Calculated properties

formula	space group	case	observed	functional	remark	result
Cs5AuI4 (cesium gold iodide)	C2/m	-	-	HSE06	-	calculated E_gap 3.96 eV
intermetallic HoRhBi	P-62m	-	-	r²SCAN	4f moments left out	magnetic moment per atom 0.00 μB/atom
Hf4N5 (hafnium nitride)	R-3m	-	-	r²SCAN	-	theoretical density 12.11 g/cm³; E_compound − E_competing phases 119 meV per atom; cohesive energy Ec 7.31 eV/atom; density of states at the Fermi level 0.16 per eV per atom
LiLa3Ta2O8F4	C2/c	ion: Bi3+, site: La1	-	r2SCAN with spin-orbit coupling, ΔSCF scaled to measurement	-	position of the A absorption band of Bi³⁺ 4.47 eV; Bi(III) photoluminescence (PL) energy 2.90 eV
CoSe (cobalt selenide)	R3m	(12-32) surface, no spin	-	PBEsol	-	surface energy 0.78 J m-2
intermetallic HfCu	P4/nmm	-	-	derived from PBEsol, and from the RPA on the lowest face (on RPBE's orbitals, with PBEsol's relaxation)	-	Gb/γs with b the interatomic spacing and γs from the RPA 8.0
Ti12O23 (titanium oxide)	C2/m	-	-	r²SCAN	-	mean atomic volume 11.3 Å³ per atom
AgAl(NH3)F4	P2_1	-	-	HSE06	-	calculated E_gap 4.31 eV
Cu2Al2Ge (copper aluminum germanide)	P-3m1	(10-10) surface	-	r²SCAN	perhaps lowered by a distortion	surface energy 0.64 J m-2
Ca2Sb2O7	Fd-3m	element: O	-	r²SCAN	-	average O 1s screening shift 1.76 eV
CdCl2 (cadmium chloride)	R-3m	-	density 4.05 g/cm³ (298 K), cohesive energy 177.6 kcal/mol (298 K)	r2SCAN+rVV10	-	theoretical density 4.11 g/cm³; E_compound − E_competing phases -123 meV per atom; cohesive energy Ec 2.75 eV/atom
Ti6C2N	P42/mnm	-	-	r²SCAN	-	magnetic moment per atom 0.00 μB/atom
KLa4Te5 (potassium lanthanum telluride)	R-3m	-	-	r2SCAN+rVV10	-	magnetic moment per atom 0.00 μB/atom
RbZn2VMoO8	P-1	-	-	r²SCAN	-	shear modulus μ 23 GPa; elastic modulus (E) 55 GPa
intermetallic ScCuBe3Zn(11-20) surface	P-6m2	-	-	r²SCAN	-	electron work function 4.08 eV
Co2SiB2	Immm	-	-	r²SCAN	the magnetic order is undecided	maximum local moment m_max 0.41 Bohr magnetons; magnetization 0.00 T; magnitude of the spin polarization at the Fermi level 0.00 %; energy advantage of parallel spin alignment over the best alternative arrangement -1 meV per magnetic atom